DFT results

According to r2SCAN on HSE06 geometries, Cu at the Si position in 4H-SiC (4H polytype, charge 0, spin 3/2, on the hexagonal site of Si, about C3v symmetry, nucleus: C with 4 Si at 1.88 to 1.90 Å, 4.77 Å from the atom with the most spin, mean of 3 alike) (remark: in a test radical the isotropic part was over 25% off the all-electron value) has a ¹³C isotropic hyperfine parameter a_iso of 3.91 MHz and an axial component b of the carbon-13 hyperfine tensor (A∥ = a + 2b) of 1.17 MHz. According to HSE06, substitutional Al in C (space group Fd-3m) (charge 0, spin 1/2, about C3v symmetry, nucleus: C with 4 C at 1.54 Å, 2.73 Å from the atom with the most spin, mean of 3 alike) has a ¹³C isotropic hyperfine parameter a_iso of -3.60 MHz, an axial component b of the carbon-13 hyperfine tensor (A∥ = a + 2b) of 0.55 MHz, a Voronoi spin population of the atom of -0.001 electrons and a s contribution to the site's PAW-sphere spin magnetisation of -0.001 electrons.